When rhombohedral BST 50/50 (BaSrTi$_2$O$_6$) [R3m, no. 160] is calculated with RPA@r2SCAN, the energy of mixing from BaTiO3 and SrTiO3 in the R3m structure is 1.258 meV/atom.